## ordered Ta5Ge1.5Si1.5 in Fmm2
MACE-MPA-0 (machine-learned potential) results
lowest zone-center optical phonon frequency (negative if imaginary): 90.40 1/cm

## Pt3 S2 Se4 in C2/m, -0.8% [010] uniaxial strain
rev-vdW-DF2 results
calculated band gap Eg: 0.00 eV